With PW91, we obtain for ordered AlP0.5Sb0.5 (P-4m2, no. 115) a theoretical minimum direct energy gap of 0.654 eV.
With DFT-PBE, we obtain for lithium silver antimonide (LiAg4Sb2) (R-3m, no. 166) an electronic density of states near the Fermi level (within about 0.2 eV) of 0.314 states/eV per atom.